Computed values

formula	symmetry	method	net magnetization [μB per atom]
MnNi₅Al₄	P4/mmm	r2SCAN meta-GGA	0.45